Simulation summary

[LDA] In2Ga3N4Sb [R3m] (remark: doubtful: it includes the strain energy of another functional's geometry): formation energy = -0.21 eV per atom
[r2SCAN] Mg3Cu2Ag3 [P-62m, #189]: formation energy = -0.07 eV per atom
[r2SCAN] CsVCl6 [F-43m, #216]: formation energy = -1.49 eV per atom
[HSE06] Cs6OTe2 [Fm-3m]: formation energy = -1.10 eV per atom
[HSE06] YZn5Sb [P4/mmm, #123]: formation energy = -0.11 eV per atom
[SOGGA] Al4Sb3As [R-3m]: formation energy = -0.01 eV per atom
[r2SCAN] rock-salt TiN [Fm-3m]: formation energy = -1.98 eV per atom; vs experimental value: formation enthalpy = -334 kJ/mol
[r2SCAN] VZn3Ga3 [R-3m]: formation energy = -0.12 eV per atom
[PET-MAD-S 1.6 (machine-learned potential)] InGa2PSb2 [P3m1]: formation energy = -0.21 eV per atom
[PBEsol] Rb4SeTe [P4/mmm]: formation energy = -1.01 eV per atom
[r2SCAN+D3(BJ)-ATM] Zn2SnO4 [I-42m, #121] (remark: doubtful: it includes the strain energy of another functional's geometry): formation energy = -1.52 eV per atom
[r2SCAN] W2Co6AlCu3 [I4mm, #107] (remark: doubtful): formation energy = 0.11 eV per atom
[HSE06] TiMoSi4 [C2/m, #12]: formation energy = -0.47 eV per atom
[LDA] CaMg6Sc [P-6m2, #187] (remark: doubtful: it includes the strain energy of another functional's geometry): formation energy = -0.04 eV per atom
[PBEsol] RbPCl6 [C2/m, #12]: formation energy = -1.01 eV per atom
[PBEsol] PdPtGe [P63mc, #186]: formation energy = -0.48 eV per atom